First-principles data

Crystal & Space group & Method & Result \\
\hline
PtNiLiO4 & Imma & r2SCAN+U & nearest neighbours (Ni–O) 1.92 Å; nearest neighbours (Li–O) 1.94 Å; nearest neighbours (Pt–O) 2.00 Å \\
Rb2NiI5 & I4mm & r2SCAN+U+rVV10 & nearest neighbours (Ni–I) 2.64 Å; nearest neighbours (Rb–I) 3.79 Å \\
InSe3 & P1 & r2SCAN+rVV10 & nearest neighbours (Se–Se) 2.35 Å; nearest neighbours (In–Se) 2.57 Å \\
Ga3RuY2 & P63/mmc & r2SCAN meta-GGA & nearest neighbours (Ru–Ga) 2.66 Å; nearest neighbours (Y–Ga) 3.07 Å \\
FeNaRb2F6 & Fm-3m & r2SCAN+U & nearest neighbours (Fe–F) 1.95 Å; nearest neighbours (Na–F) 2.27 Å; nearest neighbours (Rb–F) 2.99 Å \\
C36H36N2Si2 & P-1 & r2SCAN+rVV10 & nearest neighbours (N–H) 1.01 Å; nearest neighbours (H–C) 1.08 Å; nearest neighbours (C–C) 1.22 Å; nearest neighbours (N–C) 1.38 Å; nearest neighbours (Si–C) 1.83 Å \\
Rb2UPuO6 & Fm-3m & r2SCAN+U & nearest neighbours (U–O) 2.09 Å; nearest neighbours (Pu–O) 2.24 Å; nearest neighbours (Rb–O) 3.07 Å \\
InPtBa4 & P21/m & r2SCAN meta-GGA & nearest neighbours (Ba–Pt) 3.16 Å; nearest neighbours (Ba–In) 3.41 Å \\
RhMg2Li & Fm-3m & r2SCAN meta-GGA & nearest neighbours (Li–Mg) 2.75 Å; nearest neighbours (Mg–Rh) 2.75 Å \\
CaRaSi & P4/nmm & r2SCAN meta-GGA & nearest neighbours (Ca–Si) 3.08 Å; nearest neighbours (Ra–Si) 3.46 Å \\
Ni2YLa & Pmc21 & r2SCAN meta-GGA & nearest neighbours (Ni–Ni) 2.62 Å; nearest neighbours (Y–Ni) 2.82 Å; nearest neighbours (La–Ni) 2.88 Å \\
Ni2Cr & C2/m & r2SCAN meta-GGA & nearest neighbours (Ni–Ni) 2.47 Å; nearest neighbours (Cr–Ni) 2.50 Å \\